Compound  Space group  Functional  Bulk modulus [GPa]
PtPdZn  I4mm  PET-OMat-S (machine-learned potential)  170
tantalum palladium germanide TaPdGe  P-6m2, no. 187  PBEsol  206
Hf2AuCu  P4/mmm  PET-OMAD-S (machine-learned potential)  128
KSrNb2O6  P4/mmm  SevenNet-0 (machine-learned potential)  170
Ta₆CN₂  P312, no. 149  PET-OMAD-S (machine-learned potential)  264
TaMo2  Cmcm  SevenNet-0 (machine-learned potential)  237
Mg-In compound MgIn₃  Pm-3m, no. 221  r2SCAN  45
FrNa₂AsS₄  I-42m, no. 121  PBEsol  23